r2SCAN meta-GGA run on diffusion of the Si self-interstitial along the coincidence interface of tetragonal MoSi2(110) with N-terminated TiN(111), 4:9 coincidence cell, rotation angle 0.1°, TiN strained by 0.9% and 0.6% (remark: this method missed its lab check; an idealized interface) finished: defect segregation energy, E_seg, from the MoSi₂ bulk to the boundary (negative for attraction) = -5.25 eV